DFT results

Calculations on KRbWCl6 in F-43m with DFT (PBEsol) yield a transverse speed of sound in a polycrystal of 1.472 km/s and an elastic Debye temperature of 165.2 K.

With DFT (PBEsol), we obtain for the SnPbSeTe(11-20) surface in R3m, rhombohedral (film 6.6 angstroms in thickness) a calculated band gap of 0.3 eV.

Calculations on TiSnP2N6 in Imm2 with PET-OMat-S (machine-learned potential) yield a volume of 14 Å³ per atom.

Calculations on HfTiO4 in P2/c with revPBE yield a calculated band gap of 2.7 eV. In experiments on HfTiO4 (orthorhombic, Pbcn), the optical gap is 3.42 eV (film, as deposited, indirect allowed transition, XPS Hf:Ti 0.48:0.52, optical absorption).